Within DFT-LDA, CsRbLi4Sb2 (space group Pmm2, #25) is found to have a shear modulus (Hill average) of 12.07 GPa, a Young's modulus (Hill average) of 30.00 GPa, a Poisson's ratio (Hill average) of 0.243, a longitudinal speed of sound in a polycrystal of 3.151 km/s, a transverse speed of sound in a polycrystal of 1.837 km/s and an elastic Debye temperature of 198.8 K.
Within SevenNet-l3i5 (machine-learned potential), Hf2TiO6 (space group C2/m, #12) is found to have a shear modulus (Hill average) of 54.04 GPa, a Young's modulus (Hill average) of 143.6 GPa, a highest zone-centre vibration of the computed cell of 761.6 cm⁻¹, an energy of mixing from HfO2 and TiO2 in the C2/m structure of 6.016 meV/atom, a Poisson's ratio (Hill average) of 0.329 and a longitudinal speed of sound in a polycrystal of 5.623 km/s.
W2CGe (space group R3m, #160) was studied in SevenNet-0 (machine-learned potential), where its shear modulus (Hill average) equals 34.54 GPa, its Young's modulus (Hill average) equals 96.67 GPa, its elastic constant C11 equals 194.6 GPa, its elastic constant C12 equals 106.0 GPa, its elastic constant C13 equals 161.8 GPa and its elastic constant C33 equals 284.0 GPa.
Within PET-OMat-S (machine-learned potential), Y2NS (space group P6_3/mmc, #194) is found to have a shear modulus (Hill average) of 74.36 GPa, a Young's modulus (Hill average) of 183.2 GPa, an elastic constant C11 of 202.1 GPa, an elastic constant C12 of 63.52 GPa, an elastic constant C13 of 69.78 GPa and an elastic constant C33 of 216.2 GPa.